Calculated properties

SevenNet-l3i5 (machine-learned potential) run on Sb2Fe2P3Cl3 (space group Pmm2) (remark: doubtful: it relaxed to a cell whose proportions differ from the given one's by over 8%) finished: heat of formation = -0.1 eV atom⁻¹
PBE run on TiSi7C8 (space group P3m1) (remark: doubtful: it includes the strain energy of another functional's geometry) finished: heat of formation = -0.2 eV atom⁻¹
r2SCAN+D3(BJ) run on tetragonal Sc₂ReO₅ (space group P4/n, tetragonal) finished: heat of formation = -2.9 eV atom⁻¹
LDA run on orthorhombic VTa₃Si₄ (space group Pmm2, orthorhombic) finished: heat of formation = -0.3 eV atom⁻¹
PET-OMAD-S (machine-learned potential) run on rhombohedral CdTiP₂ (space group R3m, rhombohedral) finished: heat of formation = -0.2 eV atom⁻¹
PBE run on Au4SSe (space group Amm2) finished: heat of formation = 0.1 eV atom⁻¹
PBE run on tetragonal V₁₀RuPd₄ (space group P4₂/mnm, tetragonal) finished: heat of formation = -0.1 eV atom⁻¹
PBEsol run on tetragonal Al₂ScInN₄ (space group I4̄m2, tetragonal) finished: heat of formation = -1.0 eV atom⁻¹
PBEsol run on orthorhombic FeB (space group Pnma, orthorhombic), in the ferromagnetic phase finished: heat of formation = -0.5 eV atom⁻¹ [experiment: FeB (Pnma): formation enthalpy -71.13 kJ/mol (298 K)]
SevenNet-l3i5 (machine-learned potential) run on tetragonal SiCO₄ (space group P4/nbm, tetragonal) finished: heat of formation = -0.8 eV atom⁻¹
PET-OMAD-S (machine-learned potential) run on monoclinic Bi₅SbAs₆ (space group Cm, monoclinic) finished: heat of formation = 0.0 eV atom⁻¹
MACE-MPA-0 (machine-learned potential) run on B2 NiSi finished: heat of formation = -0.3 eV atom⁻¹ [experiment: NiSi (Pnma): formation enthalpy -0.445 eV/atom]
PBE run on trigonal Zn₃STe₂ (space group P3̄m1, trigonal) finished: heat of formation = -0.2 eV atom⁻¹
PBE run on rhombohedral CePbGa₂O₆ (space group R32, rhombohedral) finished: heat of formation = -2.0 eV atom⁻¹
LDA run on Fe3Co3S8 (space group R-3m) (remark: doubtful: it includes the strain energy of another functional's geometry) finished: heat of formation = -0.7 eV atom⁻¹
PBE run on tetragonal MnNi₄ (space group I4/mmm, tetragonal) finished: heat of formation = 0.0 eV atom⁻¹
RPBE run on V2RuFe (space group P4/mmm) (remark: doubtful: it includes the strain energy of another functional's geometry) finished: heat of formation = -0.2 eV atom⁻¹
AM05 run on hexagonal SnGe (space group P6₃/mmc, hexagonal) (remark: doubtful: it relaxed to a cell whose proportions differ from the given one's by over 8%) finished: heat of formation = 0.2 eV atom⁻¹
PET-OMat-S (machine-learned potential) run on rhombohedral Sm₂YCdZn₄ (space group R3̄m, rhombohedral) finished: heat of formation = -0.3 eV atom⁻¹
MACE-MPA-0 (machine-learned potential) run on trigonal Nd₂O₂Se (space group P3̄m1, trigonal) finished: heat of formation = -3.1 eV atom⁻¹
SevenNet-l3i5 (machine-learned potential) run on monoclinic Ba₄Cu₂P₃Cl₃ (space group C2/m, monoclinic) (remark: doubtful: it relaxed to a cell whose proportions differ from the given one's by over 8%) finished: heat of formation = -1.3 eV atom⁻¹
PBEsol run on hexagonal Fe₃Sn (space group P6₃/mmc, hexagonal), in the ferromagnetic phase finished: heat of formation = 0.0 eV atom⁻¹
PBE+D3(BJ) run on tetragonal Li₂SnPbI₆ (space group P4/mmm, tetragonal) (remark: doubtful: it includes the strain energy of another functional's geometry) finished: heat of formation = -0.8 eV atom⁻¹
PBE run on beta-BaZrP₂O₈ (remark: doubtful: it includes the strain energy of another functional's geometry) finished: heat of formation = -2.9 eV atom⁻¹
PET-OMat-S (machine-learned potential) run on monoclinic Zn₂SSe (space group Cm, monoclinic) finished: heat of formation = -0.8 eV atom⁻¹
r²SCAN run on Mg4SSe3 (space group Pm) (remark: doubtful: it includes the strain energy of another functional's geometry) finished: heat of formation = -1.5 eV atom⁻¹
SevenNet-l3i5+D3(BJ) (machine-learned potential) run on tetragonal HfZr₄O₁₀ (space group I4/mmm, tetragonal) finished: heat of formation = -3.4 eV atom⁻¹
PBE run on trigonal Mo₄Cr₂CN₅ (space group P3m1, trigonal) (remark: doubtful: it includes the strain energy of another functional's geometry) finished: heat of formation = -0.4 eV atom⁻¹
PBEsol run on Zn3S2Se (space group P63mc) finished: heat of formation = -0.8 eV atom⁻¹
LDA run on YAl3O6 (space group C2/m) (remark: doubtful: it includes the strain energy of another functional's geometry) finished: heat of formation = -3.5 eV atom⁻¹
PBE run on ζ′-Au₅Sn finished: heat of formation = 0.0 eV atom⁻¹ [experiment: formation enthalpy -34.8 kJ/mol, or -0.0601 eV/atom (ζ′, hcp)]
PW91 run on hexagonal ReC₂ (space group P6₃/mmc, hexagonal) finished: heat of formation = 1.3 eV atom⁻¹